r²SCAN gives the (010) facet of ordered In₀.₅Ga₀.₅N (Pmc2₁, #26) (top layer N, then Ga) a surface formation energy of 1.69 J m⁻². r²SCAN predicts that the (100) facet of BeF₄Rb₂ (Pnma, #62) (top layer Rb, then F) has a surface formation energy of 0.34 J m⁻². r²SCAN gives the (201̄) facet of GdKO₃Pd (C2/m, #12) (top layer O, then K) a surface formation energy of 0.98 J m⁻². r²SCAN gives the (11-2) surface of BaSn(AsO4)2 (C2/m) (ending in O over O and O) a surface formation energy of 0.68 J m⁻².